Computed values

1. Si–N bond cleavage in SiH<sub>3</sub>–NHSiH<sub>3</sub> (cluster model of H-rich nitride or polysilazane) by H<sub>3</sub>PO<sub>4</sub> in aqueous solution, microsolvated by 3 extra waters, 1 mol/L etchant, associative route: r²SCAN-D4/SMD//B3LYP-D4 (remark: this method missed its lab check) complexation free energy at 25 °C (reactant complex minus separated reactants) 24.6 kJ/mol, G<sub>rel</sub> of the intermediate (adduct, 25 °C, separated reactants as reference) -2.2 kJ/mol, ΔG of TS2 vs. separated reactants (Si–N cleavage, 25 °C) 10.5 kJ/mol, ΔG<sub>PC</sub> relative to isolated reactants (T = 25 °C) -31.2 kJ/mol
2. wet chemical oxidation of the Si-Si bond of Si(SiH<sub>3</sub>)F<sub>2</sub>-SiH<sub>3</sub> (Si cluster model) with aqueous H<sub>2</sub>O<sub>2</sub>, without additional explicit water molecules, one-step (concerted) oxidation, etchant at 1 M: ωB97M-V/SMD//B3LYP-D4 (remark: this method missed its lab check) complexation free energy at 25 °C (reactant complex minus separated reactants) 23.7 kJ/mol, ΔG<sub>PC</sub> relative to isolated reactants (T = 25 °C) -536.7 kJ/mol
3. aqueous oxidation of the Si-H bond of Si-H on the dimer of a nine-atom cage cut from Si(100) and capped with H (a cluster model of silicon) by H2O2 with NH3, nonconcerted oxidation, 3 additional explicit H₂O, 1 M preformed etchant complex: PBE0-D3(BJ)/SMD//B3LYP-D4 (remark: this method missed its lab check) complexation free energy at 25 °C (reactant complex minus separated reactants) 29.0 kJ/mol, free energy of the Si–O bond-forming transition state TS1 relative to the isolated reactants at 25 °C 68.0 kJ/mol, G<sub>rel</sub> of the intermediate (adduct, 25 °C, separated reactants as reference) 56.8 kJ/mol, G<sub>rel</sub> of TS2 (H–O formation, Si–H and O–O scission, 25 °C, zero at isolated reactants) 97.5 kJ/mol, ΔG<sub>PC</sub> relative to isolated reactants (T = 25 °C) -381.8 kJ/mol
4. aqueous H<sub>2</sub>O<sub>2</sub> oxidation, with HF participating, of the Si–Ge bond in a cluster mimicking SiGe (SiH<sub>2</sub>(OH)-GeH<sub>3</sub>), nonconcerted oxidation, 3 additional explicit H₂O, 1 M preformed etchant complex: PBE0-D3(BJ)/SMD//B3LYP-D4 (remark: this method missed its lab check) complexation free energy at 25 °C (reactant complex minus separated reactants) 11.6 kJ/mol, relative Gibbs free energy of TS1 (Si-O bond forming and 5 H transfers, 25 °C, separated reactants set to zero) 55.9 kJ/mol, G<sub>rel</sub> of the intermediate (adduct, 25 °C, separated reactants as reference) 32.4 kJ/mol, Gibbs free energy of TS2 relative to separated reactants (Ge–O formation, Si–Ge cleavage, O–O cleavage and 3 H transfers, 25 °C) 77.6 kJ/mol, ΔG<sub>PC</sub> relative to isolated reactants (T = 25 °C) -436.6 kJ/mol
5. the aqueous cleavage of the Si-H bond of SiH2(OH)-H by OH⁻, 3 further explicit waters, etchant at 1 mol/L, associative path: r²SCAN-D4/SMD//B3LYP-D4 (remark: this method missed its lab check) complexation free energy at 25 °C (reactant complex minus separated reactants) -17.8 kJ/mol, relative Gibbs energy of TS1 (Si-O bond forming and H transfer, 25 °C, separated reactants taken as zero) 37.6 kJ/mol, ΔG(INT1, adduct) at 25 °C relative to separated reactants 15.2 kJ/mol, ΔG of TS2 vs. separated reactants (Si–H cleavage, 25 °C) 37.5 kJ/mol, Gibbs free energy of the second intermediate (bond cleaved, new group on the central atom) relative to the separated reactants at 25 °C 2.5 kJ/mol, Gibbs energy ΔG of transition state 3 (hydrogen transfer step) with respect to infinitely separated reactants at 25 °C -0.8 kJ/mol
6. cleavage of the Si–C bond in Si(OH)<sub>3</sub>-CH<sub>2</sub>SiH<sub>3</sub> (model cluster for SiC or SiCO) by aqueous HF<sub>2</sub>⁻, microsolvated by 3 extra waters, 1 mol/L etchant, associative route: LC-ωPBE-D3(BJ)/SMD//B3LYP-D4 (remark: this method missed its lab check) complexation free energy at 25 °C (reactant complex minus separated reactants) 17.4 kJ/mol
7. H<sub>3</sub>O⁺-assisted cleavage of the Si–N bond of Si(NH<sub>2</sub>)<sub>3</sub>-NH<sub>2</sub> (a Si3N4 model cluster) by H<sub>3</sub>PO<sub>4</sub> in water, reactants plus 3 explicit H2O, preformed etchant complex conc. 1 M, associative mechanism: ωB97M-V/SMD//B3LYP-D4 (remark: this method missed its lab check) complexation free energy at 25 °C (reactant complex minus separated reactants) -45.2 kJ/mol, ΔG(INT1, adduct) at 25 °C relative to separated reactants -61.0 kJ/mol, Gibbs energy ΔG of the 2nd intermediate (addition complex) relative to the infinitely separated reactants at 25 °C -64.8 kJ/mol, ΔG(separated reactants → TS2) at 25 °C with 4 H transfers in TS2 -41.8 kJ/mol
8. aqueous cleavage of the Si-Si bond of Si(OH)3-SiH2PH2 (a cluster model of phosphorus-doped silicon) by F⁻, microsolvated by 3 extra waters, 1 mol/L etchant, associative route: DLPNO-CCSD(T)/CBS//B3LYP-D4 plus ωB97M-V/SMD solvation (remark: this method missed its lab check) complexation free energy at 25 °C (reactant complex minus separated reactants) 15.8 kJ/mol, free energy of the Si–F bond-forming transition state TS1 relative to the isolated reactants at 25 °C 43.1 kJ/mol, G<sub>rel</sub> of the intermediate (adduct, 25 °C, separated reactants as reference) 30.7 kJ/mol, ΔG(TS2) vs. separated reactants (Si-Si breaks, H transfer, 25 °C) 42.6 kJ/mol, ΔG<sub>PC</sub> relative to isolated reactants (T = 25 °C) -79.3 kJ/mol
9. the aqueous oxidation of the Si-Si bond of SiF3-SiH2OH (a cluster model of silicon) by HO2⁻, 3 further explicit waters, etchant at 1 mol/L, multistep oxidation: PBE0-D3(BJ)/SMD//B3LYP-D4 (remark: this method missed its lab check) complexation free energy at 25 °C (reactant complex minus separated reactants) -22.8 kJ/mol, relative Gibbs free energy of TS1 (Si-O bond forming and 3 H transfers, 25 °C, separated reactants set to zero) -13.3 kJ/mol, G<sub>rel</sub> of the intermediate (adduct, 25 °C, separated reactants as reference) -56.3 kJ/mol, Gibbs energy at 25 °C of the 2nd TS (forming bond Si–O, breaking bonds Si–Si and O–O, 3 hydrogen transfers) minus that of the separated reactants -36.5 kJ/mol, ΔG<sub>PC</sub> relative to isolated reactants (T = 25 °C) -621.9 kJ/mol
10. the aqueous cleavage of the Si-Si bond of SiH2-SiH2 in the ring SiH2(SiH2)4 (a cluster model of amorphous silicon) by HF, 3 further explicit waters, etchant at 1 mol/L, direct path with no adduct: r²SCAN-D4/SMD//B3LYP-D4 (remark: this method missed its lab check) complexation free energy at 25 °C (reactant complex minus separated reactants) 27.8 kJ/mol, ΔG<sub>TS</sub> vs. isolated reactants (Si–F formation + Si–Si scission + 4 H transfers, T = 25 °C) 102.7 kJ/mol, ΔG<sub>PC</sub> relative to isolated reactants (T = 25 °C) -41.5 kJ/mol
11. cleavage of the Si–O bond by aqueous F⁻ in the Si(OSiH<sub>3</sub>)F<sub>2</sub>-OSiH<sub>3</sub> cluster model of SiO<sub>2</sub>, microsolvated by 6 extra waters, 1 mol/L etchant, associative route: ωB97M-V/C-PCM//B3LYP-D4 (remark: this method missed its lab check) complexation free energy at 25 °C (reactant complex minus separated reactants) 21.9 kJ/mol, ΔG(INT1, adduct) at 25 °C relative to separated reactants -15.1 kJ/mol, ΔG of TS2 vs. separated reactants (Si–O formation, 25 °C) 11.0 kJ/mol, Gibbs energy ΔG of the 2nd intermediate (addition complex) relative to the infinitely separated reactants at 25 °C -2.6 kJ/mol, TS3 Gibbs energy vs. free reactants (2 H transfers, 25 °C) 31.5 kJ/mol, Gibbs energy ΔG at 25 °C of the third intermediate (an adduct) referenced to infinitely separated reactants 21.5 kJ/mol
12. hydrolytic Zr–N bond cleavage with H<sub>3</sub>O⁺ in acidic aqueous solution (oxidised zirconium nitride surface modelled as a ZrF<sub>3</sub>-NHZr(OH)<sub>3</sub> cluster), reactants plus 3 explicit H2O, etchant conc. 1 M, hydrolysis route: ωB97M-V/C-PCM//B3LYP-D4 (remark: this method missed its lab check; includes the metal's uptake of water; the metal may hold too few waters; forms with a further bridge, which can be much lower, were left out) complexation free energy at 25 °C (reactant complex minus separated reactants) -232.4 kJ/mol, Gibbs energy of the transition state relative to the separated reactants (Zr-N breaking and H transfer, 25 °C) -156.2 kJ/mol
13. water-induced splitting of the Si–N linkage of Si(NH<sub>2</sub>)<sub>3</sub>-NH<sub>2</sub> (a molecular model of silicon nitride) in aqueous media, 6 additional explicit water molecules, pure water, associative mechanism: ωB97M-V/C-PCM//B3LYP-D4 (remark: this method missed its lab check) complexation free energy at 25 °C (reactant complex minus separated reactants) 25.0 kJ/mol, free energy of the Si–O bond-forming transition state TS1 relative to the isolated reactants at 25 °C 86.9 kJ/mol, ΔG(INT1, adduct) at 25 °C relative to separated reactants 4.9 kJ/mol, Gibbs energy ΔG of the 2nd intermediate (addition complex) relative to the infinitely separated reactants at 25 °C 0.0 kJ/mol, ΔG of TS2 vs. separated reactants (Si–N cleavage, 25 °C) 0.7 kJ/mol, ΔG<sub>PC</sub> relative to isolated reactants (T = 25 °C) -57.8 kJ/mol
14. the aqueous cleavage of the Si-O bond of Si(OH)F2-OSi(OH)3 (a cluster model of SiO2) by water (helped by NH3), 3 further explicit waters, etchant at 1 mol/L, associative path: ωB97M-V/SMD//B3LYP-D4 (remark: this method missed its lab check) complexation free energy at 25 °C (reactant complex minus separated reactants) -13.6 kJ/mol, relative Gibbs energy of TS1 (Si-O bond forming and H transfer, 25 °C, separated reactants taken as zero) 14.0 kJ/mol, G<sub>rel</sub> of the intermediate (adduct, 25 °C, separated reactants as reference) -32.3 kJ/mol, ΔG of TS2 vs. separated reactants (Si–O cleavage, 25 °C) 24.4 kJ/mol, ΔG<sub>PC</sub> relative to isolated reactants (T = 25 °C) -2.2 kJ/mol
15. Y–O bond cleavage in YCl<sub>2</sub>(H<sub>2</sub>O)-OY(OH)<sub>2</sub>(H<sub>2</sub>O) (a cluster model of Y<sub>2</sub>O<sub>3</sub>) by OH⁻ in aqueous solution, reactants plus 3 explicit H2O, etchant conc. 1 M, hydrolysis route: PBE0-D3(BJ)/SMD//B3LYP-D4 (remark: this method missed its lab check; includes the metal's uptake of water; the metal may hold too few waters; forms with a further bridge, which can be much lower, were left out) complexation free energy at 25 °C (reactant complex minus separated reactants) -97.1 kJ/mol, transition-state Gibbs energy with respect to the separated reactants (Y–O scission, 25 °C) -46.1 kJ/mol, ΔG<sub>PC</sub> relative to isolated reactants (T = 25 °C) -71.4 kJ/mol
16. aqueous cleavage of the Si-O bond of Si(OH)3-OPO(OH)2 (a cluster model of phosphosilicate glass) by HF with H3PO4, reactants plus 3 explicit H2O, preformed etchant complex conc. 1 M, associative mechanism: r²SCAN-D4/SMD//B3LYP-D4 (remark: this method missed its lab check) complexation free energy at 25 °C (reactant complex minus separated reactants) -18.9 kJ/mol, relative Gibbs free energy of TS1 (Si-F bond forming and 2 H transfers, 25 °C, separated reactants set to zero) 19.0 kJ/mol, G<sub>rel</sub> of the intermediate (adduct, 25 °C, separated reactants as reference) -19.7 kJ/mol, ΔG of TS2 vs. separated reactants (Si–O cleavage, 25 °C) -8.4 kJ/mol, ΔG<sub>PC</sub> relative to isolated reactants (T = 25 °C) -41.7 kJ/mol
17. the aqueous cleavage of the Si-O bond of Si(NH2)3-OSiH3 (a cluster model of silicon oxynitride) by H3PO4 with H3O⁺, 3 further explicit waters, etchant at 1 mol/L, its parts already together, associative path: LC-ωPBE-D3(BJ)/SMD//B3LYP-D4 (remark: this method missed its lab check) complexation free energy at 25 °C (reactant complex minus separated reactants) -28.8 kJ/mol, free energy of the Si–O bond-forming transition state TS1 relative to the isolated reactants at 25 °C -10.4 kJ/mol, ΔG(INT1, adduct) at 25 °C relative to separated reactants -110.6 kJ/mol, ΔG(separated reactants → TS2) at 25 °C with 2 H transfers in TS2 -86.8 kJ/mol, Gibbs energy ΔG of the 2nd intermediate (addition complex) relative to the infinitely separated reactants at 25 °C -95.1 kJ/mol, G<sub>rel</sub> of TS3 (Si–O formation + H transfer, 25 °C, zero at isolated reactants) -82.7 kJ/mol
18. aqueous cleavage of the Si-Si bond of SiH2-SiH2 in the ring SiH2(SiH2)5 (a cluster model of amorphous silicon) by HF, microsolvated by 3 extra waters, 1 mol/L etchant, associative route: ωB97M-V/C-PCM//B3LYP-D4 (remark: this method missed its lab check) complexation free energy at 25 °C (reactant complex minus separated reactants) 35.6 kJ/mol, G<sub>rel</sub> of the intermediate (adduct, 25 °C, separated reactants as reference) 99.1 kJ/mol, ΔG(TS2) vs. separated reactants (Si-Si breaks, H transfer, 25 °C) 110.5 kJ/mol, ΔG<sub>PC</sub> relative to isolated reactants (T = 25 °C) -41.8 kJ/mol
19. the aqueous cleavage of the W-N bond of WO2(OH)-NHWO2OH (a cluster model of the oxidised surface of a nitride of W) by H3PO4, 3 further explicit waters, etchant at 1 mol/L, a path on which the metal first binds the new group: PBE0-D3(BJ)/SMD//B3LYP-D4 (remark: this method missed its lab check; includes the metal's uptake of water; the metal may hold too few waters; forms with a further bridge, which can be much lower, were left out) complexation free energy at 25 °C (reactant complex minus separated reactants) -33.2 kJ/mol, relative Gibbs energy of TS1 (W-O bond forming and H transfer, 25 °C, separated reactants taken as zero) -3.0 kJ/mol, free energy of intermediate 1 (bond not yet cleaved, new ligand other than water bound to the metal) at 25 °C with respect to the separated reactants -47.3 kJ/mol, ΔG of TS2 vs. separated reactants (W–O formation, 25 °C) -30.0 kJ/mol, G(INT2) − G(separated reactants) at 25 °C (bond intact, new non-aqua ligand on the metal) -44.7 kJ/mol, ΔG<sub>PC</sub> relative to isolated reactants (T = 25 °C) -100.3 kJ/mol
20. H<sub>3</sub>O⁺-assisted cleavage of the Si–N bond by HF in water for the SiF<sub>3</sub>-N(CH<sub>3</sub>)SiH<sub>3</sub> cluster model of SiCN, reactants plus 3 explicit H2O, preformed etchant complex conc. 1 M, associative mechanism: PBE0-D3(BJ)/SMD//B3LYP-D4 (remark: this method missed its lab check) complexation free energy at 25 °C (reactant complex minus separated reactants) 32.8 kJ/mol, relative Gibbs energy of TS1 (Si-F bond forming and H transfer, 25 °C, separated reactants taken as zero) 56.1 kJ/mol, ΔG(INT1, adduct) at 25 °C relative to separated reactants 35.2 kJ/mol, Gibbs energy ΔG of the 2nd intermediate (addition complex) relative to the infinitely separated reactants at 25 °C -22.5 kJ/mol, ΔG<sub>PC</sub> relative to isolated reactants (T = 25 °C) -72.6 kJ/mol
21. the aqueous cleavage of the Si-O bond of Si-OH at a corner of the cage Si4O6, whose other corners bear H (a cluster model of SiO2) by OH⁻, 3 further explicit waters, etchant at 1 mol/L, associative path: PBE0-D3(BJ)/SMD//B3LYP-D4 (remark: this method missed its lab check) complexation free energy at 25 °C (reactant complex minus separated reactants) -34.7 kJ/mol, relative Gibbs free energy of TS1 (Si-O bond forming and 2 H transfers, 25 °C, separated reactants set to zero) 29.1 kJ/mol, ΔG(INT1, adduct) at 25 °C relative to separated reactants -20.7 kJ/mol, ΔG(TS2) vs. separated reactants (Si–O formation, 2 H transfers, 25 °C) 28.2 kJ/mol, Gibbs energy ΔG of the 2nd intermediate (addition complex) relative to the infinitely separated reactants at 25 °C 1.2 kJ/mol, G(TS3, Si-O breaking) − ΣG(isolated reactants) at 25 °C 3.7 kJ/mol
22. aqueous H<sub>2</sub>O<sub>2</sub> oxidation, with HF participating, of the Ge–Si bond in a cluster mimicking SiGe (Ge(OH)<sub>3</sub>-SiH<sub>3</sub>), nonconcerted oxidation, 3 additional explicit H₂O, 1 M preformed etchant complex: ωB97M-V/SMD//B3LYP-D4 (remark: this method missed its lab check) complexation free energy at 25 °C (reactant complex minus separated reactants) 15.0 kJ/mol, relative Gibbs free energy of TS1 (Si-F bond forming and 2 H transfers, 25 °C, separated reactants set to zero) 48.3 kJ/mol, relative Gibbs free energy of Int1 (bond unbroken, 25 °C, separated reactants = 0) 4.6 kJ/mol, free-energy change at 25 °C from the separated reactants to the second intermediate (in which the bond is broken and the site left vacant) -0.5 kJ/mol, G(Int3) − G(separated reactants), bond broken, nothing in its place, 25 °C -35.7 kJ/mol, Gibbs energy of the fourth transition state relative to the separated reactants (Ge-O forms, O-O breaks and 2 H transfers, 25 °C) 48.9 kJ/mol
23. breaking of an edge Si-H bond in Si(OH)-H by the NH<sub>2</sub>O⁻ anion in water, on a ten-atom silicon cage with H caps mimicking a (100) face, microsolvated by 3 extra waters, 1 mol/L etchant, associative route: LC-ωPBE-D3(BJ)/SMD//B3LYP-D4 (remark: this method missed its lab check) complexation free energy at 25 °C (reactant complex minus separated reactants) -16.0 kJ/mol, relative Gibbs energy of TS1 (Si-O bond forming and H transfer, 25 °C, separated reactants taken as zero) 21.8 kJ/mol, G<sub>rel</sub> of the intermediate (adduct, 25 °C, separated reactants as reference) -4.9 kJ/mol, ΔG(separated reactants → TS2) at 25 °C (2 H transfers with Si–H bond breaking) 36.4 kJ/mol, ΔG<sub>PC</sub> relative to isolated reactants (T = 25 °C) -87.8 kJ/mol
24. H<sub>2</sub>O<sub>2</sub>-induced oxidation in water of the Si–Ge linkage in a SiH<sub>2</sub>(GeH<sub>3</sub>)–GeH<sub>3</sub> cluster representing SiGe, without additional explicit water molecules, one-step (concerted) oxidation, etchant at 1 M: PBE0-D3(BJ)/SMD//B3LYP-D4 (remark: this method missed its lab check) complexation free energy at 25 °C (reactant complex minus separated reactants) 23.7 kJ/mol, ΔG<sub>TS</sub> vs. isolated reactants (Si–O + Ge–O formation, Si–Ge + O–O scission, T = 25 °C) 168.2 kJ/mol, ΔG<sub>PC</sub> relative to isolated reactants (T = 25 °C) -389.5 kJ/mol
25. acidic H<sub>3</sub>O⁺-promoted hydrolysis of GeH(OH)<sub>2</sub>-GeH<sub>3</sub> in water breaking the Ge-Ge bond (cluster model of Ge), with 3 extra water molecules treated explicitly, 1 mol L⁻¹ etchant, direct pathway involving no adduct: LC-ωPBE-D3(BJ)/SMD//B3LYP-D4 (remark: this method missed its lab check; probably too high, as the hydronium must stay beside the bond) complexation free energy at 25 °C (reactant complex minus separated reactants) 26.9 kJ/mol, relative Gibbs free energy of transition state 1 at 25 °C (Ge–O bond making, Ge–Ge bond breaking and H transfer, separated reactants = 0) 209.5 kJ/mol, free energy at 25 °C of the bond-cleaved intermediate with a new group on the centre, relative to the isolated reactants 190.2 kJ/mol, ΔG<sub>PC</sub> relative to isolated reactants (T = 25 °C) 26.7 kJ/mol
26. H<sub>3</sub>O⁺-assisted cleavage of the Si–N bond of Si(NH<sub>2</sub>)(OH)<sub>2</sub>-NHSiH<sub>3</sub> (a Si3N4 model cluster) by H<sub>3</sub>PO<sub>4</sub> in water, reactants plus 3 explicit H2O, preformed etchant complex conc. 1 M, associative mechanism: ωB97M-V/SMD//B3LYP-D4 (remark: this method missed its lab check) complexation free energy at 25 °C (reactant complex minus separated reactants) -30.1 kJ/mol, free energy of the Si–O bond-forming transition state TS1 relative to the isolated reactants at 25 °C -13.2 kJ/mol, ΔG(INT1, adduct) at 25 °C relative to separated reactants -37.1 kJ/mol, Gibbs free energy of the second transition state (H transfer) relative to the separated reactants at 25 °C -19.2 kJ/mol, Gibbs energy ΔG of the 2nd intermediate (addition complex) relative to the infinitely separated reactants at 25 °C -51.7 kJ/mol, G(TS3, Si-N breaking) − ΣG(isolated reactants) at 25 °C -34.9 kJ/mol
27. the aqueous cleavage of the Si-O bond of Si(OSiH3)2(SiH3)-OSiH3 (a cluster model of silicon's native oxide) by HF with H3O⁺, 3 further explicit waters, etchant at 1 mol/L, its parts already together, associative path: ωB97M-V/C-PCM//B3LYP-D4 (remark: this method missed its lab check) complexation free energy at 25 °C (reactant complex minus separated reactants) 49.2 kJ/mol
28. Si–Ge bond cleavage in Si(OH)F<sub>2</sub>-GeH<sub>3</sub> (a cluster model of SiGe) by HF in aqueous solution, microsolvated by 3 extra waters, 1 mol/L etchant, associative route: ωB97M-V/C-PCM//B3LYP-D4 (remark: this method missed its lab check) complexation free energy at 25 °C (reactant complex minus separated reactants) 26.6 kJ/mol, relative Gibbs free energy of TS1 (Si-F bond forming and 2 H transfers, 25 °C, separated reactants set to zero) 39.2 kJ/mol, G<sub>rel</sub> of the intermediate (adduct, 25 °C, separated reactants as reference) 22.5 kJ/mol, Gibbs free energy of TS2 (Si–Ge bond cleavage with 2 H transfers) relative to the separated reactants at 25 °C 82.4 kJ/mol, ΔG<sub>PC</sub> relative to isolated reactants (T = 25 °C) -82.2 kJ/mol
29. the aqueous cleavage of the Si-O bond of Si(OSiH3)(OH)2-OSiH3 (a cluster model of SiO2) by HF2⁻, no further explicit waters, etchant at 1 mol/L, associative path: r²SCAN-D4/SMD//B3LYP-D4 (remark: this method missed its lab check; with so few waters the separated reactants lie too high, so the etchant seems too reactive) complexation free energy at 25 °C (reactant complex minus separated reactants) -13.2 kJ/mol, free energy of the Si–F bond-forming transition state TS1 relative to the isolated reactants at 25 °C 24.6 kJ/mol, G<sub>rel</sub> of the intermediate (adduct, 25 °C, separated reactants as reference) 10.1 kJ/mol, Gibbs energy of the Si–O cleavage/H-transfer transition state TS2 at 25 °C relative to the reactants at infinite separation 25.2 kJ/mol, ΔG<sub>PC</sub> relative to isolated reactants (T = 25 °C) -7.3 kJ/mol
30. the aqueous cleavage of the B-O bond of B(OH)2-OSi(OH)3 (a cluster model of borosilicate glass) by water, 6 further explicit waters, in pure water, associative path: LC-ωPBE-D3(BJ)/SMD//B3LYP-D4 (remark: this method missed its lab check) complexation free energy at 25 °C (reactant complex minus separated reactants) 9.0 kJ/mol, free energy of the B–O bond-forming transition state TS1 relative to the isolated reactants at 25 °C 38.5 kJ/mol, ΔG(INT1, adduct) at 25 °C relative to separated reactants 25.6 kJ/mol, Gibbs energy ΔG of the 2nd intermediate (addition complex) relative to the infinitely separated reactants at 25 °C 27.5 kJ/mol, Gibbs energy ΔG of transition state 3 (hydrogen transfer step) with respect to infinitely separated reactants at 25 °C 37.5 kJ/mol, Gibbs energy ΔG at 25 °C of the third intermediate (an adduct) referenced to infinitely separated reactants 37.5 kJ/mol
31. aqueous-phase reaction Ga(OH)<sub>2</sub>(H<sub>2</sub>O)-NHGa(OH)<sub>2</sub>(H<sub>2</sub>O) + H2C2O4 breaking the Ga-N bond (cluster model of GaN), extra explicit waters: 3, etchant: 1 M, path: new group binds to the metal first: ωB97M-V/C-PCM//B3LYP-D4 (remark: this method missed its lab check; includes the metal's uptake of water; the metal may hold too few waters; forms with a further bridge, which can be much lower, were left out) complexation free energy at 25 °C (reactant complex minus separated reactants) -15.4 kJ/mol, relative Gibbs energy of TS1 (Ga-O bond forming and H transfer, 25 °C, separated reactants taken as zero) -22.4 kJ/mol, free energy of intermediate 1 (bond not yet cleaved, new ligand other than water bound to the metal) at 25 °C with respect to the separated reactants -35.7 kJ/mol, ΔG of TS2 vs. separated reactants (Ga–O formation, 25 °C) -33.3 kJ/mol, G(INT2) − G(separated reactants) at 25 °C (bond intact, new non-aqua ligand on the metal) -77.0 kJ/mol, ΔG<sub>PC</sub> relative to isolated reactants (T = 25 °C) -115.1 kJ/mol
32. aqueous oxidation of the Si-B bond of Si(OH)3-BH3⁻ (a cluster model of boron-doped silicon) by HO2⁻, oxidation by a one-step mechanism, 1 mol dm⁻³ etchant, 3 explicit water molecules added: PBE0-D3(BJ)/SMD//B3LYP-D4 (remark: this method missed its lab check; continuum solvation is poor at so high a charge) complexation free energy at 25 °C (reactant complex minus separated reactants) 12.4 kJ/mol, ΔG‡ (separated-reactant reference), Si-O and B-O formation with Si-B and O-O rupture and H transfer, 25 °C 76.8 kJ/mol, ΔG<sub>PC</sub> relative to isolated reactants (T = 25 °C) -468.5 kJ/mol